First-principles data

Ca4AlSn3 (I4/mcm, tetragonal) | r²SCAN | color coordinate L* 76 | CIE a* -1 | CIE 1976 b* coordinate -4 | C* value in CIELAB color space 5
LiUF4 (C2/c, monoclinic) | r2SCAN+U | me* (9° from [001]) 0.72 m_0 | electron effective mass along [010] 0.74 m_0 | effective mass of conduction electrons along a direction inclined 9° to the reciprocal lattice vector a* 0.78 m_0
Pb3(SeO3)2Cl2 (C2/c, monoclinic) | HSE | computed E_gap 4.10 eV
Ba2Pt3 (Cmce, orthorhombic) | r²SCAN | ⟨q_Bader⟩(Ba) 1.26 e | ⟨q_Bader⟩(Pt) -0.84 e
Hf4RhIn (P4/mmm, tetragonal) | r²SCAN | C11 211 GPa | C12 84.0 GPa | C13 110 GPa | C33 133 GPa | C44 80.1 GPa | C66 63.7 GPa
Bi3ScCr2O12 (C2/c, monoclinic) | r²SCAN | number of 6s electrons per bismuth atom in filled states 1.7 | centre of gravity of the occupied Bi 6s states with respect to the top of the valence band -7.78 eV | number of 6p electrons per bismuth atom in filled states 1.2 | centre of gravity of the occupied Bi 6p states with respect to the top of the valence band -3.60 eV | number of 3d electrons per scandium atom in filled states 1.1 | centre of gravity of the occupied Sc 3d states with respect to the top of the valence band -2.57 eV
Al2Te2BrCl (Cm, monoclinic) | r2SCAN+rVV10 | DOS effective mass md* of the conduction band 0.80 m_0 | effective density of states at the conduction band edge at 300 K 1.8e+19 cm⁻³ | energy separation to the next conduction band 1.29 eV | mh 0.65 m_0 | hole density-of-states effective mass 1.2 m_0 | effective valence band density of states (300 K) 3.1e+19 cm⁻³
LaYMg14 (P-6m2, hexagonal) | r²SCAN | optical absorption per unit volume of a small spherical particle in water between 400 and 700 nm 16 μm²/μm³ | optical absorption per unit volume of a small spherical particle in water between 700 and 1350 nm 2.6 μm²/μm³
BaHgUBr6 (P-31c, trigonal) | r2SCAN+rVV10 | computed E_gap 0.62 eV
Sr2PbMnBr8 (P2/m, monoclinic) | r2SCAN+U+rVV10 shifted to the HSE06 gap | zero-frequency electronic refractive index 1.91 | optical permittivity ε_opt 3.63 | refractive index at 589 nm 1.96 | static electronic birefringence 0.078 | birefringence at 589 nm 0.091 | Abbe number (νd) 22
Ba2RhH5 (I4mm, tetragonal) | r²SCAN | average electron effective mass 0.99 m_0
La2BiO5 (C2) | r²SCAN | atomic volume 16.9 Å^3/atom
Er2NCl3 (C2/m, monoclinic) | r2SCAN+rVV10 | minimum Er–N interatomic distance 2.20 Å | minimum Er–Cl interatomic distance 2.70 Å
LaPtGe2 (Immm, orthorhombic) | r²SCAN | number of 4s electrons per germanium atom in filled states 1.4 | barycentre of the filled part of the Ge 4s band referenced to the Fermi energy -8.76 eV | number of 4p electrons per germanium atom in filled states 2.7 | barycentre of the filled part of the Ge 4p band referenced to the Fermi energy -3.22 eV
HgNpO2(TeO3)2 (C2/m, monoclinic) | r2SCAN+rVV10 | magnitude of the Np spin magnetic moment with spin-orbit coupling 0.75 Bohr magnetons
Y8CN3S3 (R-3m, rhombohedral) | r²SCAN | number of 3p electrons per sulfur atom in filled states 4.7 | barycentre of the filled part of the S 3p band referenced to the Fermi energy -4.94 eV
Sr3Pd2Ag (Pnma) | r²SCAN | ⟨q_Bader⟩(Sr) 1.28 e | ⟨q_Bader⟩(Pd) -1.53 e | ⟨q_Bader⟩(Ag) -0.78 e
LaY3Te6 (P21/m) | r2SCAN+rVV10 | electron effective mass along [010] 0.41 m_0 | electron effective mass at 5° from c* 1.1 m_0 | effective mass of electrons at an angle of 5° to the crystallographic a axis 2.2 m_0
Y3Ni2Ge4 (C2/m, monoclinic) | r²SCAN | bandwidth of hyperbolic dispersion 0.00 eV | absorptive part ε2 of the interband dielectric function averaged from 800 to 2500 nm 31
Sr3Al2HfO8 (P-3m1) | r²SCAN | modulus of rigidity (G) 63.7 GPa | Young's modulus 161 GPa | Poisson's ratio (μ) 0.27 | calculated density 5.35 g/cm^3 | bulk modulus (K) 116 GPa | Ranganathan–Ostoja-Starzewski anisotropy index 0.39
Mn3F8·12H2O (P-1, triclinic) | r2SCAN+U+rVV10 | minimum O–H interatomic distance 0.97 Å | minimum H–F interatomic distance 1.63 Å | minimum Mn–F interatomic distance 1.85 Å | minimum Mn–O interatomic distance 2.12 Å
Mg6Pt5Zn (P2/m) | r²SCAN | number of 5d electrons per platinum atom in filled states 9.4 | barycentre of the filled part of the Pt 5d band referenced to the Fermi energy -3.44 eV | number of 3d electrons per zinc atom in filled states 10 | barycentre of the filled part of the Zn 3d band referenced to the Fermi energy -7.76 eV
PdPt4Zn (P-1) | r²SCAN | Zn quadrupolar coupling constant CQ (absolute value) 6.70 MHz | frequency of the uppermost Zn NQR line 1.94 MHz
Sc3Ag4Sn4 (Immm) | r²SCAN | imaginary part of the interband dielectric function at 0.5 eV 34 | imaginary part of the interband dielectric function at 0.75 eV 23 | imaginary part of the interband dielectric function at 1 eV 21 | imaginary part of the interband dielectric function at 1.25 eV 20 | imaginary part of the interband dielectric function at 1.5 eV 24 | imaginary part of the interband dielectric function at 2 eV 23
Ca4NiZn3 (Pmm2) | r²SCAN | atomic volume 25.0 Å^3/atom
Y4Rh7Sb6 (Im-3m, cubic) | r²SCAN | electronic DOS at the Fermi energy 0.47 per eV per atom
In7Ga2Sn2 (C2/m, monoclinic) | r²SCAN | computed E_gap 0.00 eV
SrYIn4O8 (R3m, rhombohedral) | r²SCAN | plasma energy ħω_p 2.36 eV | rms Fermi velocity ⟨v_F²⟩^(1/2) 5.38 ×10⁵ m/s | ρ0λ product 48.9 ×10⁻¹⁶ Ω m² | lowest plasma frequency ωp 2.15 eV | maximum plasma energy ħω_p 2.72 eV | electrical resistivity times electron mean free path (ρ·λ) for transport along the best axis 38.0 ×10⁻¹⁶ Ω m²
Ba2ThTiS6 (C2/m, monoclinic) | r2SCAN+rVV10 | Th quadrupolar coupling constant CQ (absolute value) 463 MHz | frequency of the uppermost Th NQR line 128 MHz | Vzz(Ti) 0.35 ×10²¹ V/m² | (Vxx − Vyy)/Vzz at the Ti site 0.70 | Ti quadrupolar coupling constant CQ (absolute value) 2.08 MHz | frequency of the uppermost Ti NQR line 0.422 MHz
Ti11Ni4Ga9 (Cmmm, orthorhombic) | r²SCAN | net magnetization 0.17 Bohr magnetons per atom
ScGaF6 (Fm-3m, cubic) | r²SCAN | bandgap pressure coefficient αP 67.0 meV/GPa | computed band gap volume deformation potential -7.49 eV | computed change in the smallest direct energy gap per unit volumetric strain -7.51 eV | bulk modulus (K) 112 GPa
NdCo9Si4 (I4/mcm) | r²SCAN | ⟨q_Bader⟩(Nd) 1.65 e | ⟨q_Bader⟩(Co) -0.24 e | ⟨q_Bader⟩(Si) 0.12 e